Simulation summary

compound  symmetry  theory  theoretical electronic band gap [eV]  measured
GaN  #194  GW (G₀W₀@LDA)  2.51  GaN (wurtzite, P63mc): band gap 3.39 eV (298 K)